According to RPBE//r2SCAN+rVV10, the reaction EtSH → SH* + C2H5* (EtSH = ethanethiol) on pristine (100) surface of TiN (1.16 nm² surface unit cell) (remark: not checked against measurements) has a ΔE, separated reactants → adsorbed products of -0.23 eV.